Computed values

cubic InCo2Hf (Fm-3m) | OFR2 | average DOS within approximately ±0.2 eV of the Fermi level 0.363 states/eV per atom | average band velocity magnitude at EF 4.340 10⁵ m/s | spin polarization near the Fermi level 72.81 % | maximum local spin moment 0.692 μB